First-principles data

At the PBEsol level, Al_3 cluster adsorbed on Al(111) (best structure from the search, no reaction with the substrate) (remark: the same calculation in r2SCAN+rVV10 missed its lab check) shows a −E_form per atom of the adsorbed cluster, relative to isolated adatoms (positive = stable) of 0.35 eV, a detachment energy of one atom to an isolated adatom of 0.64 eV, an energy per atom relative to the bulk metal of 0.49 eV and an E_b/n relative to isolated gas-phase atoms (positive = bound) of 3.32 eV.

At the ωB97X-D3(BJ) level, the oxidative addition Ir(CH2CHCH2)(CO)3(g) + SiH2Cl2(g) → Ir(CH2CHCH2)(SiH2Cl)Cl(CO)3(g) shows a ΔS_rxn at 298 K and 1 bar of -161.7 J/(mol K) and a vibrational zero-point term in Δ_rH of 2.8 kJ/mol.

At the scalar-relativistic LDA level, the isolated neutral As–W diatomic system (zero of energy at infinitely separated atoms, lowest electronic state obtained) (remark: not checked against measurements) shows an interaction energy ΔE_int at 0.8 Å of 482.7 eV and an interaction energy ΔE_int at 0.9 Å of 293.5 eV.

According to a collision-limit estimate on ωB97M(2)//PBE0-D3(BJ), the gas-phase reaction Hf(NEt2)4 → Hf(NEt2)3 + NEt2 (remark: not checked against measurements) has a common logarithm of an upper bound on the high-pressure-limit rate constant in s⁻¹ at 200 °C of -23.0, a common logarithm of an upper bound on the high-pressure-limit rate constant in s⁻¹ at 300 °C of -15.4 and a common logarithm of an upper bound on the high-pressure-limit rate constant in s⁻¹ at 400 °C of -10.0.

At the PBEsol on rescaled r2SCAN geometries level, a substrate-free layer, 1.35 nm thick, parallel to the (110) plane of W (space group Im-3m) (6-atomic-layer film with current flowing along [1-1-1] at 300 K) (remark: not checked against measurements) shows a width-normalised Sharvin conductance G_Sh/W of 20.1 G₀/nm, a Sharvin conductance per unit area of 1.16 ×10¹⁵ S/m², a ballistic conductance per unit area normalised by its bulk value of 1.22 and a fraction of bulk conductivity at the same constant scattering time of 1.00.

At the optB88-vdW//rev-vdW-DF2 level, Al(Me-amd)Cl2 adsorbed on Al-terminated θ-CuAl2(001) (Me-amd: N,N'-dimethylacetamidinate) (remark: the same calculation in rev-vdW-DF2 missed its lab check on binding energies) shows a G_ads (harmonic), 10 Pa, 200 °C of -0.31 eV, a G_ads (harmonic), 10 Pa, 300 °C of 0.05 eV and a G_ads (harmonic), 10 Pa, 400 °C of 0.40 eV.

According to r2SCAN, an O atom (bonded to 1 In and 3 Zn; 3.54 Å from the defect) at interstitial H (charge +1; as a hydroxyl; nearest metals In at 2.6 Å, In at 2.6 Å, In at 2.7 Å, In at 2.8 Å and Zn at 3.5 Å) in amorphous indium gallium zinc oxide with an atomic ratio of In:Ga:Zn = 5:1:6 (remark: such values missed their lab check; a learned potential made the glass; includes a lasting rearrangement of the glass) has an oxygen-17 quadrupolar coupling C_Q of -1.27 MHz and a quadrupole asymmetry parameter η of 0.66.

According to B2GP-PLYP-D3(BJ)//ωB97X-D3(BJ), the gas-phase dissociative electron attachment e⁻ + InMe2F → InMe2⁻ + F (remark: not checked against measurements) has a reaction threshold energy from thermochemistry at 0 K of 3.95 eV.

At the ωB97X-D3(BJ) level, gaseous ScI2(OH)⁺ (doublet, rearranged, cation of: hydroxodiiodoscandium) shows a Sc partial atomic charge (Hirshfeld) of 0.84 e, a Hirshfeld charge q(I) per atom of 0.14 e, a net Hirshfeld spin population at the Sc site of 0.01 and a Hirshfeld spin population per I atom of 0.49.

According to HSE06 on r2SCAN geometries, an In atom (neighbours O at 2.04, 2.18, 2.18 and 2.22 Å; nearest metal Zn at 2.83 Å; 2.55 Å from the defect) at an O vacancy holding one H (charge 0; as H on metal; the missing O was bonded to 1 In and 3 Zn; nearest metals Zn at 1.7 Å, Zn at 1.9 Å, Zn at 2.6 Å, In at 2.7 Å and Ga at 3.2 Å) in amorphous InGaZnO4 (remark: not checked against measurements; a learned potential made the glass; this method's Ga and In couplings were 30 to 70% too small in two measured radicals; the isotropic part lacks core polarization; this form is never the stable one in HSE06) has an a_iso(¹¹⁵In) of 1537 MHz, a smallest-magnitude eigenvalue of the In-115 hyperfine matrix of 1468 MHz, a ¹¹⁵In HFCC (intermediate-magnitude principal component) of 1472 MHz and a ¹¹⁵In HFCC (largest-magnitude principal component) of 1671 MHz.

At the r2SCAN level, an In atom (bonded to 5 O; 3.43 Å from the defect) at interstitial H (charge +1; as a hydroxyl; nearest metals In at 2.6 Å, In at 2.7 Å, In at 2.8 Å, Ga at 3.0 Å and In at 3.2 Å) in amorphous indium gallium zinc oxide with an atomic ratio of In:Ga:Zn = 10:1:1 (remark: such values missed their lab check, which had only other elements; a learned potential made the glass; the sign means little, as η is near 1) shows a ¹¹⁵In quadrupole coupling C_Q (eQV_zz/h) of -190 MHz and a quadrupole asymmetry parameter η of 0.97.

According to r2SCAN+rVV10, the reaction O-H* + O-HfCl3* → (O)2HfCl2* + HCl (later ligand exchange; following O-H* + HfCl4 → O-HfCl3* + HCl; the grafted Hf is bonded to one O and one OH of the surface) on amorphous SiO2 with 4.1 OH groups per square nanometer (surface supercell of 1.45 nm²) (remark: this method missed its lab check on barriers; a higher saddle may lie on the way; one patch of a glass that a learned potential made) has an E_a of 0.60 eV, an E_a,rev (from adsorbed products) of 0.09 eV and an energetic span of the reaction path, desorption included (largest rise from any state to a later one) of 0.89 eV.